Calculated properties

r²SCAN gives Ba1 Cd1 F4 [Cmc21, no. 36] a shortest Cd–F distance of 2.18 Å and a shortest Ba–F distance of 2.58 Å.

r²SCAN predicts that Ag2 Ba6 Cu1 [P21/c, no. 14] has a Vzz(Cu) of 2.06 ×10²¹ V/m², a η of the EFG at Cu of 0.34, a modulus of the copper nuclear quadrupole coupling e²Qq/h of 10.9 MHz, a highest Cu NQR frequency of 5.58 MHz, a Vzz(Ag) of 4.17 ×10²¹ V/m² and a η of the EFG at Ag of 0.52.